DFT results

orthorhombic TaZrC2 [Pmmm, No. 47] by PET-OMAD-S (machine-learned potential) → volume 12.3 Å³/atom